First-principles data

[r2SCAN+rVV10] AgYCaSe₃ (P2₁/m): upper limit of the phonon spectrum = 239 1/cm, maximum ω_LO(Γ) = 239 1/cm, arithmetic mean of the phonon frequencies = 131 1/cm, first-moment Debye temperature = 252 K, max. phononic bandgap width = 0 1/cm, E_ZPE = 24.4 meV/atom
[r2SCAN+U] Bi2FeAlO6 (R3): upper limit of the phonon spectrum = 707 1/cm, arithmetic mean of the phonon frequencies = 326 1/cm, first-moment Debye temperature = 626 K, max. phononic bandgap width = 35 1/cm, E_ZPE = 60.7 meV/atom, heat capacity per unit mass at constant volume and 298 K = 0.331 J g⁻¹ K⁻¹
[r²SCAN] Li₂CN₂ (lithium cyanamide) (I4/mmm): upper limit of the phonon spectrum = 2217 1/cm, maximum ω_LO(Γ) = 2215 1/cm, arithmetic mean of the phonon frequencies = 566 1/cm, first-moment Debye temperature = 1087 K, max. phononic bandgap width = 730 1/cm, E_ZPE = 105.3 meV/atom
[r²SCAN] FeSbS (P21/c): upper limit of the phonon spectrum = 443 1/cm, maximum ω_LO(Γ) = 443 1/cm, arithmetic mean of the phonon frequencies = 248 1/cm, first-moment Debye temperature = 476 K, max. phononic bandgap width = 17 1/cm, E_ZPE = 46.2 meV/atom